Simulation summary

## KTaO3 perovskite, (111) film at 0% biaxial strain, space group Pm-3m, pseudocubic axes a ≤ b ≤ c
DFT-PBEsol results
remark: the same calculation in r2SCAN+rVV10 missed its lab check; r2SCAN+rVV10 missed a lab check of how strain shifts anatase's soft mode; the soft mode is very sensitive to the pseudopotentials
frequency of the soft mode polarized along a: 73 cm⁻¹
soft TO mode frequency for E ∥ b: 73 cm⁻¹
soft-mode frequency along the c axis: 73 cm⁻¹
Δε_soft/ε_ion along a: 0.97
Δε_soft/ε_ion along b: 0.97
soft-mode fraction of the ionic dielectric constant along c: 0.97

## Ni segregated at the Σ5 (310)[001] symmetric tilt grain boundary in fcc Al, one solute atom per 1.01 nm²
DFT-PBEsol results
remark: the same calculation in r2SCAN missed its lab check; may depend on the cell's size
min E_seg vs. substitutional solute in bulk Al (E_seg < 0: segregation favored): -0.97 eV

## HCl/hydroxylated m-ZrO2(001), θ(HCl) = 7.5 nm⁻², bridging OH before adsorption 7.5 nm⁻², reaction HCl(g) → HCl(surface, split or whole), 1.07 nm² cell
r²SCAN+rVV10 results
remark: not checked against measurements; a rebuilt layer, which a real surface needn't reach
mean ΔE_rxn from zero up to this coverage: -1.04 eV
ΔEr averaged over the coverage interval starting at 5.6 nm⁻² and ending at this coverage: -0.54 eV

## MgF2 (110), reaction Mg(CH3COO)2* → Mg vacancy + Mg(CH3COO)2(g) at a top Mg atom (originally bonded to 5 F), 1.58 nm² cell
HSE06-D3(BJ)//r²SCAN+rVV10 results
remark: not checked against measurements; a state may be metastable
energy to desorb the etch product: 5.36 eV

## Re (rhenium) (P6_3/mmc, #194), cleavage fracture on (10-11) planes, cut between atomic planes 1.75 Å apart, reconstructed in a cell of 5.24 × 5.51 Å at 105°
RPBE on rescaled r²SCAN geometries results
remark: not checked against measurements; in r2SCAN the structure is unstable, or nearly so, even before it's strained
Griffith work of fracture after relaxation (both fracture surfaces together, lowest-energy structure identified by r2SCAN): 6.19 J/m²

## Al2SiO5 film on the GaN(0001) substrate, Ga dangling bond (backed by three N) with Si in place of the Ga (charge +2; 1.4 Å into the GaN from the interface at the Ga face (0001) of GaN; nearest its centre are Si at 0.0 Å, N at 1.7 Å and N at 1.7 Å) in a stack
PBEsol on HSE06 geometries results
remark: atoms' shifts narrowly missed their lab check; one small model of the interface
initial-state Ga 2p BE shift due to the defect for the atom with the highest of 3 distinct values 2.9 Å from its center: 1.27 eV
average initial-state Ga 2p BE shift due to the defect for 4 atoms 3.2 Å from its center: 0.97 eV
defect-induced chemical shift of the gallium 2p binding energy (initial state, one atom, lower-valued of 2 environments at 3.3 Å from the defect centre): 0.90 eV
defect-induced initial-state Ga 2p binding-energy shift for one atom 3.3 Å from the defect center (higher-valued of 2 site types at that distance): 0.96 eV
defect-induced O 1s BE shift in the initial-state approximation (one atom, 3.6 Å from the defect center): 0.93 eV
average initial-state N 1s BE shift due to the defect for 2 atoms 3.7 Å from its center: 0.74 eV

## pristine Cu(100), O atom (bonded to 2 O) of intact adsorbed O3, coverage 0.99 per nm²
RPBE ΔSCF on r²SCAN+rVV10 geometries results
remark: at best metastable, as a reacted form is lower
O 1s core-level binding energy (CLBE, Fermi-level reference, aligned to one measured peak): 532.25 eV

## amorphous oxide with a metal composition of In:Ga:Zn = 1:3:6, O atom (bonded to 1 Ga and 2 Zn; 2.86 Å from the defect) at an O vacancy (charge +2; the missing O was bonded to 1 Ga and 3 Zn; nearest metals Zn at 2.3 Å, Zn at 2.5 Å, Zn at 2.6 Å, Ga at 2.8 Å and Zn at 3.2 Å)
HSE06 on r²SCAN geometries results
remark: such values missed their lab check; a learned potential made the glass; includes a lasting rearrangement of the glass
oxygen-17 quadrupolar coupling C_Q: 4.86 MHz